{"compound": "monoclinic Y₂CuAgSn", "space_group": "Pm", "method": "GGA-PBEsol", "remark": "doubtful: the cell and its end members may not have kept one structure", "mixing energy relative to Y₂Cu₂Sn and Y₂Ag₂Sn in the Cmmm structure [meV atom⁻¹]": 13.40}